compound; symmetry; theory; result
MnSnS2; R-3m, rhombohedral; r2SCAN; bulk elastic modulus 61 GPa
C13H19AlCl2N2; C2/c, monoclinic; r²SCAN+rVV10 shifted to the HSE06 gap; "refractive index in the long-wavelength limit 1.64; electronic part of the relative permittivity (εel) 2.70; index of refraction n for 589 nm light 1.67; long-wavelength refractive-index anisotropy 0.114; birefringence value (Δn) at λ = 589 nm 0.125; νd 33"